r²SCAN+rVV10 predicts that the Ta2WAu2(110) surface in I4/mmm, #139 has a specific surface energy of 2.35 J/m^2.
r2SCAN gives CrB-type NbB in Cmcm a theoretical density of 7.54 g/cm³, an E_hull (compound itself excluded from the hull) of -49 meV atom⁻¹, a crystal binding energy relative to isolated atoms of 7.14 eV/atom and a DOS at the Fermi level of 0.23 per eV per atom. Experiment gives it a density of 7.57 g/cm³ (δ, orthorhombic, theoretical density from lattice).
r²SCAN+U gives Ba4Mn4VO3(PO4)(P2O7)3 in P1, #1 (remark: the magnetic order is undecided) a total magnetic moment per atom of 0.00 Bohr magnetons per atom.
r²SCAN+rVV10 predicts that the MgBeS2(110) surface in I-42d, #122 has an electron affinity (semilocal DFT) of 2.97 eV and an E_vac − E_VBM (semilocal DFT) of 6.54 eV.
the study of adsorption in HSE06+D4 (starting from r²SCAN's structures) predicts that the TlAuSe(110) surface in Cmcm, #63 has an adsorption energy of oxygen from HSE06 with the D4 dispersion correction of 2.13 eV, an adsorption energy of sulfur from HSE06 with the D4 dispersion correction of 0.69 eV and a HSE06-D4 adsorption energy of O relative to that of S of 1.44 eV.
r2SCAN predicts that Sc8As3Se4 in C2/m, #12 has a G-modulus of 54 GPa and a tensile modulus of 132 GPa.
r2SCAN predicts that the (010) surface of Ba2PbO4 (barium orthoplumbate) in Cmce, #64 has a specific surface energy of 0.60 J/m^2.
r2SCAN predicts that TiTaW2 in Fm-3m, #225 has a bulk elastic modulus of 224 GPa.